InGaZnO4 in a low-density amorphous state at 5.24 g/cm³, Ga atom (bonded to 4 O at 1.83 to 1.90 Å), defect-free, quenched sample 1 by r²SCAN with semicore states (remark: such values missed their lab check; a learned potential made the glass) → quadrupole coupling C_Q of ⁷¹Ga 15.3 MHz